Calculated properties

Q: What does r²SCAN ΔSCF on r²SCAN+rVV10 geometries give for a surface Zr atom (bonded to 6 O and H; 1.6 Å below the adsorbate-free surface's top heavy atom) beside intact adsorbed SiHMe3 on hydroxylated monoclinic ZrO2(-111), with 4.5 bridging OH per nm² (coverage 0.75 per nm²) (remark: its lab check passed, but had no case like this; its calibration, in a metal, may not carry over; less sure for a transition metal in a compound)?
A: The Zr 3d5/2 BE (vs. E_vac of the adsorbate-free surface, one-point calibration to experiment) is 185.83 eV.